DFT results

(0001) surface of β-Si3N4 terminated by Cl (6.0 nm⁻²) and NH (6.0 nm⁻²), etch step (*N)2(*NH)SiCl + HF(g) + H2O(g) → (*N)2SiClF + *NH2 + H2O(g) (HF breaking the Si-N back bond (to *NH), with H2O as the proton's relay), simulation box with 1.50 nm² in-plane area by HSE06-D3(BJ)//r2SCAN+rVV10 (remark: not checked against measurements) → co-adsorption energy of the two reactant molecules (negative if bound) -0.67 eV